Computed values

| crystal | system | theory | remark | Si 2p initial-state shift with respect to the average binding energy in the interior of the 4H-SiC without the defect [eV] | Si 2p CLS, final-state part (ref. mean line inside defect-free 4H-SiC) [eV] |
|---|---|---|---|---|---|
| SiO2 on 4H-SiC(11-20) | Si atom (bonded to 1 O at 1.83 Å and 3 C at 1.85 to 1.86 Å; 1.9 Å from the defect's centre; 2.3 Å into the 4H-SiC from the interface) at a C vacancy (charge +1; spin moment 1 μB; 2.2 Å into the 4H-SiC from the interface) in a stack | PBEsol ΔSCF on HSE06 geometries | atoms' shifts narrowly missed their lab check; one small model of the interface; atoms move off their sites; the frozen core made Si's shifts 12% too large in test molecules | 1.24 | 0.12 |